Simulation summary

Cd(10-10) contact to ML SnS
functional: r²SCAN+rVV10
vacuum level shift on adding the 2D layer: -0.147 eV

HfO2(001) (Pbca)/tetragonal SrO2(001) heterostructure
functional: r²SCAN+rVV10 with HSE06 band edges
valence-band edge of HfO2 above that of SrO2: -0.25 eV
conduction-band edge of HfO2 above that of SrO2: 1.05 eV

cubic CaSe(100) deposited on rhombohedral CaPtF6(11-20)
functional: r²SCAN+rVV10
ideal work of separation (W_sep): 0.81 J/m2
shortest nearest-neighbor distance across the interface: 2.11 angstrom
interfacial dipole shift: -2.04 eV

tetragonal In(101)/trigonal SnS2(0001) interface
functional: r²SCAN+rVV10 with HSE06 band edges
remark: this method failed a lab check: a barrier's change between two metals on one substrate
φBn: 0.24 eV
φBp: 2.04 eV

V3Si on ZnO(0001)
functional: r2SCAN
areal energy density of the interface: -2.27 J/m2

Cmcm Gd3NbO7(100) on R-3 ZnTiO3(10-14)
functional: r²SCAN+rVV10 with HSE06 band edges
remark: 4f levels left out
valence-band edge of Gd3NbO7 above that of ZnTiO3: 1.00 eV
conduction-band edge of Gd3NbO7 above that of ZnTiO3: 0.50 eV

tetragonal CuBSe2(101)/cubic BeSe(110) heterostructure
functional: r²SCAN+rVV10 with HSE06 band edges
valence-band edge of CuBSe2 above that of BeSe: 1.37 eV
conduction-band edge of CuBSe2 above that of BeSe: 0.38 eV

a-Hf0.6Ta0.4O1.6N0.4–4H-SiC interface
functional: dielectric-dependent PBE0
remark: a learned potential made the glass
calculated insulator bandgap Eg: 4.418 eV

I4/mmm TiAl3(112) on P42/nmc ZrO2(100)
functional: r²SCAN+rVV10 with HSE06 band edges
remark: this method failed a lab check: a barrier's change between two metals on one substrate
φBn: 1.17 eV
φBp: 4.52 eV

monoclinic Pt5Se4(001) deposited on rhombohedral BaTiO3(11-20)
functional: r²SCAN+rVV10
shortest nearest-neighbor distance across the interface: 2.19 angstrom
interfacial dipole shift: 0.83 eV

cubic ZrC(100) deposited on hexagonal Li3N(10-10)
functional: r²SCAN+rVV10
remark: this method failed a lab check: work of separation
ideal work of separation (W_sep): 1.05 J/m2

junction between β-In0.25Ga1.75O3 and β-Al1.5In0.5O3 (substrate: β-Ga2O3(−201))
functional: a dielectric-dependent hybrid with spin–orbit coupling
conduction-band edge of β-Al1.5In0.5O3 above that of β-In0.25Ga1.75O3: 1.036 eV
calculated energy gap of β-In0.25Ga1.75O3: 4.871 eV
calculated energy gap of β-Al1.5In0.5O3: 6.107 eV

Ta2AlC contact to ZnO(000-1)
functional: r2SCAN
areal energy density of the interface: -3.72 J/m2

rhombohedral RbTbS2(10-11) deposited on orthorhombic Cu2MgSiS4(110)
functional: r²SCAN+rVV10
ideal work of separation (W_sep): 0.58 J/m2
shortest nearest-neighbor distance across the interface: 2.27 angstrom
interfacial dipole shift: -1.55 eV

Cu contact to 3C-SiC(001)
functional: r2SCAN
areal energy density of the interface: 1.52 J/m2

tetragonal BaCu2O2(100) deposited on monoclinic BiO2(100)
functional: r²SCAN+rVV10
ideal work of separation (W_sep): 0.93 J/m2
shortest nearest-neighbor distance across the interface: 1.88 angstrom
interfacial dipole shift: -0.45 eV

largely disordered HfTl on amorphous ZrO2 with 4.5 O/nm² between them
functional: r2SCAN
remark: a learned potential made the glass; this method failed its lab check
effective work function of the metal on the dielectric: 3.596 eV

ZrGe2 contact to Cd2SeTe(001)
functional: r²SCAN with HSE06 band edges
remark: this method failed a lab check: a barrier's change between two contacts on one III–V crystal; this method failed a lab check: a barrier's change between two nitrides or other such compounds on Si or Ge
φBn: -0.12 eV
φBp: 1.21 eV

tetragonal AlGaAs2(100) [zincblende (110)]/tetragonal Ga2AsP(112) [zincblende (110)] heterostructure, coincidence cell 4
functional: HSE06
remark: not checked against measurements
valence-band edge of AlGaAs2 above that of Ga2AsP: -0.02 eV
conduction-band edge of AlGaAs2 above that of Ga2AsP: -0.02 eV

monoclinic ScTaO4(110)/cubic Rb2PbCl6(110) heterostructure
functional: r²SCAN+rVV10 with HSE06 band edges
valence-band edge of ScTaO4 above that of Rb2PbCl6: 0.37 eV
conduction-band edge of ScTaO4 above that of Rb2PbCl6: 3.88 eV

cubic ZrO2(110)/monoclinic ScAl3N4(010) [wurtzite (11-20)] heterostructure
functional: r²SCAN+rVV10 with HSE06 band edges
valence-band edge of ZrO2 above that of ScAl3N4: -1.26 eV
conduction-band edge of ZrO2 above that of ScAl3N4: -1.30 eV

monoclinic NbSb2(10-1) deposited on orthorhombic ScSi(001)
functional: r²SCAN+rVV10
ideal work of separation (W_sep): 1.36 J/m2
shortest nearest-neighbor distance across the interface: 2.51 angstrom
junction contact potential: 1.17 eV

trigonal Ge2Sb2Te5(0001)/tetragonal GeO2(100) heterostructure
functional: r²SCAN+rVV10 with HSE06 band edges
valence-band edge of Ge2Sb2Te5 above that of GeO2: 3.98 eV
conduction-band edge of Ge2Sb2Te5 above that of GeO2: 0.56 eV

AgMg(110) coating on C-terminated WC(0001) (tungsten carbide type)
functional: r²SCAN+rVV10
separation work: 3.83 J/m2
metal–substrate work of adhesion Wa (not exceeding 2σ_metal): 2.18 J/m2
wetting angle θ: 0 degrees
interfacial distance: 1.59 angstrom